compound	case	functional	remark	result
p(2×2) buckled-dimer reconstruction of clean Si(100)	band of the rock of CH3 bonded to C (mixed with the rock of CH3 bonded to N; rock of CH2 bonded to C and N; the higher in wavenumber of 2 such; one mode per cell) at the reacting site after the step Hf(NEtMe)4 → Hf(NEtMe)3* + NEtMe*, 1.2 nm² cell	DFT-PBEsol	not checked against measurements; the product may have lower forms; rough, from few k-points	in-plane IR intensity per cell (x + y) 45 km/mol
Ru(0001), with a quarter layer of O in hcp hollows (2×2)	band of the antisymmetric deformation of CH3 bonded to N (mixed with the antisymmetric deformation of CH3 bonded to Si; the 2nd highest in wavenumber of 3 such; 2 modes per cell) at the reacting site after the step SiMe3(NMe2) → SiMe3* + NMe2*, 1.0 nm² cell	rev-vdW-DF2	not checked against measurements; the product may have lower forms	out-of-plane IR intensity per cell 1.2 km/mol
OH-terminated α-cristobalite SiO2(101) with 4.9 single Si-OH groups per nm²	band of the O-H stretch of OH bonded to Hf (one mode per cell) at the reacting site after the step Hf-O-H* + TiCl4 → Hf-O-TiCl3* + HCl (earlier: HfCl4 binds at O-H and loses Cl as HCl, then H2O replaces the grafted group's Cl with OH, releasing HCl (three times)), 1.6 nm² cell	DFT-PBEsol	not checked against measurements; the product may have lower forms	out-of-plane IR intensity per cell 34 km/mol
β-Si3N4(0001) with 6.0 NH2 and 6.0 NH per nm²	band of the Si-N stretch of NH2 bonded to Si (one mode per cell) at the reacting site before the step N-Hf(NH2)(NMe2)2* + NH3 → N-Hf(NH2)2(NMe2)* + HNMe2 (earlier: Hf(NMe2)4 binds at N-H and loses NMe2 as HNMe2, then NH3 replaces the grafted group's NMe2 with NH2, releasing HNMe2), 1.5 nm² cell	DFT-PBEsol	not checked against measurements	out-of-plane IR intensity per cell 14 km/mol
clean (0001) face of α-phase Al2O3	band of the rock of CH3 bonded to N (mixed with the antisymmetric deformation of CH3 bonded to N; the highest in wavenumber of 4 such; one mode per cell) at the reacting site after the step SiMe2(NMe2)2 → SiMe2(NMe2)* + NMe2*, 1.4 nm² cell	rev-vdW-DF2	not checked against measurements; other bonds also changed, which the equation doesn't show; the product may have lower forms	out-of-plane IR intensity per cell 24 km/mol
adsorbate-free Mo(110)	band of the C-H stretch of CH2 bonded to three Mo (the lower in wavenumber of 2 such; one mode per cell) at the reacting site after the step Me* → CH2* + H* (earlier: Me is adsorbed alone), 1.1 nm² cell	rev-vdW-DF2	not checked against measurements; the product may have lower forms	out-of-plane IR intensity per cell 0.4 km/mol
OH-terminated monoclinic ZrO2(001) (7.5 bridging OH nm⁻²)	band of the bend of OH bonded to two Zr (mixed with the antisymmetric Zr-O stretch of OH bonded to two Zr; the 3rd highest in wavenumber of 4 such; 4 modes per cell), 1.1 nm² cell	DFT-PBEsol	not checked against measurements; less sure, as it couples to atoms that were held	out-of-plane IR intensity per cell 24 km/mol
adsorbate-free Ir(111)	band of the skeletal bend at B bonded to two F and Ir (mixed with the Ir-B stretch of B bonded to two F and Ir; symmetric B-F stretch of F bonded to B; the higher in wavenumber of 2 such; one mode per cell) at the reacting site before the step F* + BF2* → BF3 (earlier: BF3 dissociates at its bond to F), 1.0 nm² cell	rev-vdW-DF2	not checked against measurements	out-of-plane IR intensity per cell 28 km/mol
hydroxylated h-La2O3(0001) slab carrying 10.0 OH groups per nm²	band of the O-H stretch of hydrogen-bonded OH bonded to three La (one mode per cell) at the reacting site after the step O-H* + O-HfCl3* → (O)2HfCl2* + HCl (earlier: HfCl4 binds at O-H and loses Cl as HCl), 1.2 nm² cell	rev-vdW-DF2	not checked against measurements; one of several forms of this termination; the product may have lower forms	out-of-plane IR intensity per cell 60 km/mol
amorphous InGaZnO4 with 6.9 OH per nm²	band of the Ga-O stretch of OH bonded to Ga (mixed with the motion of the slab's own bonds; the higher in wavenumber of 2 such; one mode per cell) at the reacting site after the step O-H* + AlMe3 → O-AlMe2* + CH4, 1.2 nm² cell	DFT-PBEsol	not checked against measurements; one small patch, and a learned potential made the glass; the product may have lower forms; rough, from few k-points	in-plane IR intensity per cell (x + y) 250 km/mol
adsorbate-free Rh(111)	band of the C-H stretch of CH3 bonded to two Rh (the higher in wavenumber of 2 such; one mode per cell) at the reacting site before the step Me* + H* → CH4 (earlier: CH4 dissociates at a bond to H), 1.0 nm² cell	r²SCAN+rVV10	not checked against measurements	out-of-plane IR intensity per cell 1.2 km/mol
hydroxylated monoclinic HfO2(-111), with 2.3 terminal OH and 2.3 bridging OH per nm²	band of the bend of OH bonded to Hf (one mode per cell) at the reacting site before the step O-H* + Si2Cl6 → O-Si(SiCl3)Cl2* + HCl (SiCl3 = trichlorosilyl), 1.3 nm² cell	DFT-PBEsol	not checked against measurements	out-of-plane IR intensity per cell 16 km/mol
Ge(100)-2×1 saturated with one SH and one H per dimer (SH groups aligned on one side of the row)	band of the bend of SH bonded to Ge (one mode per cell) at the reacting site after the step S-H* + MoO2Cl2 → S-MoO2Cl* + HCl, 1.3 nm² cell	r²SCAN+rVV10	not checked against measurements; the product may have lower forms	out-of-plane IR intensity per cell 1.1 km/mol
AlN(10-10), with one F on each top Al and one H on each top N	band of the antisymmetric Al-N stretch of NH bonded to three Al (7 modes per cell), 0.9 nm² cell	r²SCAN+rVV10	not checked against measurements	out-of-plane IR intensity per cell 1.5 km/mol
GaN(10-10) with all Ga on-top sites singly occupied by NH2 and all N on-top sites by H	band of the Ga-N stretch of NH bonded to Ga and Si (mixed with the Si-N stretch of NH bonded to Ga and Si; one mode per cell) at the reacting site after the step N-H* + SiMe3(NMe2) → N-SiMe3* + HNMe2, 1.0 nm² cell	rev-vdW-DF2	not checked against measurements; the product may have lower forms	out-of-plane IR intensity per cell 1.0 km/mol